La2FePt3Ge4 (P-4m2) / r²SCAN / field gradient Vzz (La) 3.51 ×10²¹ V/m² / field gradient's asymmetry (La) 0.27 / quadrupole coupling size (La) 17.5 MHz / highest NQR line (La) 3.71 MHz / field gradient Vzz (Fe) -4.36 ×10²¹ V/m² / field gradient's asymmetry (Fe) 0.00
La4CoRu3Si4 (P-4m2) / r²SCAN / field gradient Vzz (Co) -6.62 ×10²¹ V/m² / field gradient's asymmetry (Co) 0.00 / quadrupole coupling size (Co) 67.2 MHz / highest NQR line (Co) 14.4 MHz
BaAg2HfF8 (P2/m) / r²SCAN / field gradient Vzz (Hf) 27.9 ×10²¹ V/m² / field gradient's asymmetry (Hf) 0.09 / quadrupole coupling size (Hf) 2272 MHz / highest NQR line (Hf) 486 MHz
CaW3O9 (P21/m) / r2SCAN+U / field gradient Vzz (Ca) 2.78 ×10²¹ V/m² / field gradient's asymmetry (Ca) 0.05 / quadrupole coupling size (Ca) 2.74 MHz / highest NQR line (Ca) 0.587 MHz
SrPt2Ga2 (P4/nmm) / r²SCAN / field gradient Vzz (Sr) 1.22 ×10²¹ V/m² / field gradient's asymmetry (Sr) 0.00 / quadrupole coupling size (Sr) 8.96 MHz / highest NQR line (Sr) 1.49 MHz
C8H13CdCl2N5O4 (P-1) / r2SCAN+rVV10 / field gradient Vzz (Cd) 3.97 ×10²¹ V/m² / field gradient's asymmetry (Cd) 0.42
MnRhZn (Cm) / r²SCAN / field gradient Vzz (Mn) 1.32 ×10²¹ V/m² / field gradient's asymmetry (Mn) 0.37 / quadrupole coupling size (Mn) 10.6 MHz / highest NQR line (Mn) 3.09 MHz / field gradient Vzz (Rh) -5.44 ×10²¹ V/m² / field gradient's asymmetry (Rh) 0.39
NiZnGa (Amm2) / r²SCAN / field gradient Vzz (Ni) -3.11 ×10²¹ V/m² / field gradient's asymmetry (Ni) 0.14 / quadrupole coupling size (Ni) 12.2 MHz / highest NQR line (Ni) 6.11 MHz
EuTl3 (Pm-3m) / r²SCAN / field gradient Vzz (Eu) 0.00 ×10²¹ V/m² / field gradient Vzz (Tl) 20.5 ×10²¹ V/m² / field gradient's asymmetry (Tl) 0.00
MgZr2Pd2Zn2 (C2/m) / r²SCAN / field gradient Vzz (Zn) 1.68 ×10²¹ V/m² / field gradient's asymmetry (Zn) 0.38 / quadrupole coupling size (Zn) 4.96 MHz / highest NQR line (Zn) 1.45 MHz
Cs3KCr2O8 (P-3m1) / r²SCAN / field gradient Vzz (K) -1.36 ×10²¹ V/m² / field gradient's asymmetry (K) 0.00 / quadrupole coupling size (K) 1.99 MHz / highest NQR line (K) 0.993 MHz / field gradient Vzz (Cr) -1.03 ×10²¹ V/m² / field gradient's asymmetry (Cr) 0.00
Ba2TiNbO6 (Fm-3m) / r2SCAN+U / field gradient Vzz (Ba) 0.00 ×10²¹ V/m² / field gradient Vzz (Ti) 0.00 ×10²¹ V/m² / field gradient Vzz (Nb) 0.00 ×10²¹ V/m² / field gradient Vzz (O) 1.53 ×10²¹ V/m² / field gradient's asymmetry (O) 0.00 / quadrupole coupling size (O) 0.946 MHz